DFT results

1. amorphous TiO₂ with 4.1 OH per 100 Å² of surface, reaction Ru(tmm)(CO)3 → Ru(tmm)(CO)2* + CO (Ru(tmm)(CO)3 = tricarbonyl(trimethylenemethane)ruthenium) at a full inhibitor layer of acetylacetone (enol) (bound by Hacac + OH* → C5H7O2* + H2O; 2.0 per nm²), less one molecule per cell,, 1.46 nm² supercell, gas pressure 10 Pa: transition-state theory on HSE06-D3(BJ)//r2SCAN+rVV10 (remark: not checked against measurements; one patch of a glass that a learned potential made; with estimated vibrations) Arrhenius desorption energy E_des of the gaseous product, T = 250 °C 0.29 eV, lg(k_des/s⁻¹) for gaseous product desorption, T = 250 °C 11.5
2. bare Ir(111) surface, surface Ir atom (bonded to 9 Ir, and to Co of the adsorbate; level with the adsorbate-free surface's top heavy atom) beside the adsorbed product of the step CoCp(CO)2 → Co(C5H5)(CO)* + CO*, adsorbate coverage of 0.98 per nm²: r2SCAN ΔSCF on r2SCAN+rVV10 geometries (remark: its lab check passed, but had no case like this; the product may have lower forms) binding energy Eb of the iridium 4f7/2 level with respect to the Fermi energy after calibration to one experimental line 60.54 eV, Ir 4f7/2 binding energy shift relative to the substrate peak -0.27 eV, Ir 4f7/2 BE shift from the substrate line (initial-state part only) -0.28 eV, final-state (screening) contribution to the Ir 4f7/2 binding energy shift from the substrate line 0.01 eV
3. wurtzite gallium nitride [P6₃mc], defect pair of an interstitial H atom and B substituting for Ga, lowest-energy structure taken separately for each charge: r2SCAN meta-GGA (remark: not checked against measurements) relaxation volume in charge state +1 with the Fermi level at the valence band maximum -4.4 Å3, relaxation volume in charge state +1 with the Fermi level at the conduction band minimum 1.4 Å3, rate of change of the formation energy with equibiaxial tensile strain in (001), charge +1, Fermi level at the top of the valence band -1 meV/%, strain derivative of the defect formation energy for uniaxial stress along [100] (tensile strain positive), charge state +1, EF at the VBM, minimum over defect orientations -41 meV/%, strain coefficient of the formation energy (tension positive) for uniaxial loading along [100] with free lateral relaxation, most positive over orientations, charge +1, Fermi level at EV 82 meV/%
4. indium and niobium co-doped HfO₂, antipolar orthorhombic phase (Pbca), at 12.5% and 12.5% of cation sites, respectively, zero pressure, one Hf₂₄In₄Nb₄O₆₄ SQS: r2SCAN+rVV10 average effective coordination number of In 6.7, mean bond length at In sites 2.199 Å, average effective coordination number of Hf 6.8, mean bond length at Hf sites 2.132 Å, average effective coordination number of Nb 6.6, mean bond length at Nb sites 2.047 Å
5. Si(100)-(2×1), with one H on each dimer atom, etch step (*Si)SiH3 + *Si-H → *Si-*Si + SiH4(g), where the two that stay were already bonded before the step (SiH4 leaving, with a neighbour's H; once the site has reacted with 2 H2), 1.18 nm² cell: HSE06-D3(BJ)//r2SCAN+rVV10 (remark: r2SCAN+rVV10 missed its lab check on desorption; a better way to the gas may need less) energy to desorb the gaseous product 0.25 eV
6. antipolar orthorhombic (Pbca) ZrO2 with Ge on 12.5% of the cation sites, stress-free, one quasi-random Zr28Ge4O64 cell: HSE06 on r2SCAN+rVV10 geometries (remark: not checked against measurements) theoretical band gap (counting any defect levels) 5.01 eV
7. amorphous SiO2 with 4.1 OH per nm², reaction O-H* + SiMe2(C2H4CF3)(NMe2) → O-SiMe2(C2H4CF3)* + HNMe2 (SiMe2(C2H4CF3)(NMe2) = (dimethylamino)dimethyl(3,3,3-trifluoropropyl)silane), 1.45 nm² cell, gas at 10 Pa: transition-state theory on ωB97M-V//r2SCAN+rVV10 (remark: not checked against measurements; one patch of a glass that a learned potential made; the slab has a lower form) Arrhenius desorption energy E_des of the gaseous product, T = 250 °C 0.37 eV, lg(k_des/s⁻¹) for gaseous product desorption, T = 250 °C 12.2
8. cubic AlPt [P2₁3], suspended 0.46 nm diameter [110]-oriented nanowire, modeled as a periodic Al₄Pt₄ cell of 8 atoms: RPBE on rescaled r2SCAN geometries (remark: this method missed its lab check on elements' work functions; partly reconstructed from the ideal cut; counted from a Fermi level inside its gap) electron work function 4.42 eV
9. baddeleyite (zirconium dioxide), defect pair of an interstitial H atom and an interstitial F atom, charge -1, spin 1/2, about C1 symmetry, nucleus: Zr with 7 O at 2.05 to 2.28 Å, 5.74 Å from the atom with the most spin: r2SCAN on HSE06 geometries (remark: hardly checked against measurements for such a metal; this charge is never the stable one; the orbital term is left out, and may be large; the isotropic part lacks core polarization; in a test radical the isotropic part was over 25% off the all-electron value) b(⁹¹Zr) (axial hf coupling, A∥ = a + 2b) 0.35 MHz
10. aq. reaction producing SiF(CH₃)₂(NH₂) + SiH₃(NH₂) from Si(CH₃)₂(NH₂)(NHSiH₃) + HF, undissociated solutes at 1 mol L⁻¹ in pure water, no explicit solvent molecules: r2SCAN-D4/SMD//B3LYP-D4 (remark: checked against only a few measurements; the continuum hydrates HF too weakly) reaction free energy at 25 °C -91.3 kJ/mol
11. amorphous In-Ga-O with In:Ga = 3:1, In atom (neighbours O at 2.07, 2.12, 2.17, 2.27 and 2.30 Å; nearest metal Ga at 3.10 Å; 4.79 Å from the defect) at an O vacancy (charge +1; the missing O was bonded to 2 In and 1 Ga; nearest metals Ga at 1.8 Å, In at 2.5 Å, In at 2.6 Å, Ga at 2.9 Å and In at 3.6 Å): r2SCAN meta-GGA (remark: a learned potential made the glass; it may ionize in a larger cell; this form is never the stable one in HSE06) Ns↑ − Ns↓ in the atom's PAW sphere 0.002 electrons, p-orbital spin population in the atom's PAW sphere 0.001 electrons, net spin of d character in the atom's projector augmented-wave sphere 0.001 electrons
12. Mo deposition on a Mo(321) substrate by thermal ALD with sequential exposures to (η5-C5H5)2MoH2 and H₂O, doses: 10 Pa for 2 s then 100 Pa for 10 s, with 5 s purges: a mean-field microkinetic model on optB88-vdW//rev-vdW-DF2 (worse than guessing on published processes) (remark: this model missed its lab check; every site acts as a step edge in the model; the precursor already loosens a ligand as it lands; the model has no sink for the precursor's carbon, so any that stays limits growth; no sign that the precursor is stable; saturation is unsure, as dense layers rebuild the surface) T_max of the ALD window (temperature scan from 50 to 400 °C) 400 °C
13. monoclinic HfO2 [P21/c], Sn on Hf's site next to Sn on Hf's site, charge 0, atom: O with 2 Sn at 2.04 to 2.11 Å and 1 Hf at 2.07 Å, 2.0 Å from the defect: r2SCAN meta-GGA O Bader charge q (ground state) -1.29 e, change in O Bader charge relative to the perfect crystal 0.00 e
14. Ti vacancy in a stack of orthorhombic Hf0.5Zr0.5O2 between TiN(111) electrodes with 5.6 more O per nm², in the interfacial atomic layer of the electrode at interface 1, 3 N and 3 O nearest neighbours, areal density 6.3×10¹³ cm⁻²: HSE06 hybrid DFT (remark: one site in one model; run without spin; only its sign was checked against measurements) ΔSBH for electrons (positive = increase in effective work function) 0.15 eV
15. Si2=N• dangling bond near the Si₃N₄/Si(001) interface, 4.3 Å into the amorphous Si3N4 from interface 2, total charge 0, reaction: N• + H2 → N-H + H: HISS (remark: one path at one site in one model; not checked against measurements) TS energy referenced to the separated reactants, neutral dangling bond and gas-phase H₂ 0.56 eV, final-state energy relative to the isolated neutral dangling bond and gas-phase H₂ -0.23 eV, reaction energy ΔEr with non-interacting reactants and non-interacting products -0.50 eV
16. excess Zn atom in non-crystalline Ta₃₆Si₁₄N₅₀, initially placed in the largest voids and relaxed, averaged over sites: r2SCAN meta-GGA (remark: not checked against measurements; a learned potential made the glass; the glass settled further at some sites) dissolution energy relative to bulk Zn 0.80 eV